Simulation summary

According to r²SCAN, Pt2Ti5B8 (space group Immm, No. 71) has an energy of formation of -1.04 eV/atom.

According to r²SCAN, Mo4InK5O16 (space group C2/c, No. 15) has an energy of formation of -2.23 eV/atom.

According to r2SCAN+rVV10, TaCsO3 (space group C2/m, No. 12) has an energy of formation of -2.89 eV/atom.

According to r²SCAN, Sn2Sr5IF (space group I4/mcm, No. 140) has an energy of formation of -1.46 eV/atom.

At the r2SCAN+U level, Fe2W3O12 (space group R-3) shows an energy of formation of -2.01 eV/atom.

At the r²SCAN level, Hf3TaNi4AlSn3 (space group P-42m) shows an energy of formation of -0.57 eV/atom.

According to r2SCANh, Zn15Mg7YLiN16 (space group P3m1, No. 156) has an energy of formation of -0.41 eV/atom.

According to r²SCAN, Mo11CrLa12N36 (space group P1, No. 1) has an energy of formation of -1.09 eV/atom.